formula	case	theory	remark	quadrupole coupling C_Q of ⁶⁷Zn [MHz]
amorphous InGaZnO4	Zn atom (bonded to 4 O; 3.14 Å from the defect) at interstitial H (charge -1; as a hydroxyl; nearest metals Ga at 2.4 Å, In at 2.5 Å, In at 2.7 Å, In at 2.9 Å and In at 3.1 Å)	HSE06 on r2SCAN geometries	such values missed their lab check; a learned potential made the glass; metals trap two of the electrons, and in HSE06 such forms are almost never as stable as charge +1; includes a lasting rearrangement of the glass	30.4